Calculated properties

Crystal & Space group & Theory & Lattice parameter a [Å] & Lattice parameter c [Å] & Mass per unit volume [g/cm³] & Mean nearest-neighbor separation [Å] & Shortest Ge nearest-neighbour distance [Å] & Largest Ge–ligand distance in the first coordination shell [Å] \\
\hline
Si$_2$CGe & P-6m2, No. 187 & rev-vdW-DF2 & 3.626 & 7.411 & 2.771 & 2.093 & 2.093 & 2.093 \\